Computed values

crystal  system  method  remark  energy of mixing from Sb4Se3Te3 and Sb4Se3S3 as such sheets [meV/atom]
Sb8Se6Te5S  sheet  hybrid DFT (HSE06)  doubtful: it includes the strain energy of another functional's geometry  2.170